{"formula": "Ti3Fe4Ga", "sg": "P4/mmm", "case": "ε_biax = +4.5% in the (001) plane", "xc": "WC", "589 nm reflectivity [%]": 55.86, "index of refraction at 589 nm": 4.222, "extinction coefficient at 589 nm": 3.316, "index of refraction at 193 nm": 1.293, "extinction coefficient at 193 nm": 2.050}
{"formula": "Hf3Co2NiSi3", "sg": "P3m1", "xc": "BEEF-vdW", "formation energy [eV/atom]": -0.4}
{"formula": "RuCo2Ni", "sg": "Cm", "case": "under 8 GPa pressure", "xc": "PBEsol+DMFT", "maximum PM-phase persistent d-shell moment [μ_B]": 0.526, "largest equal-time local magnetic moment of any d shell [μ_B]": 1.562, "quasiparticle mass renormalization": 1.756}
{"formula": "SrPtO3", "sg": "Imma", "xc": "r2SCAN", "V/N [Å³ per atom]": 13}